Simulation summary

Crystal & System & Method & Remark & ¹¹⁵In quadrupolar coupling constant C_Q [MHz] \\
\hline
InGaZnO4 in a low-density amorphous state at 5.24 g/cm³ & In atom (bonded to 5 O at 2.05 to 2.20 Å), quenched structure 4, no defects & LAK on r2SCAN geometries & such values missed their lab check, which had only other elements; a learned potential made the glass & -153 \\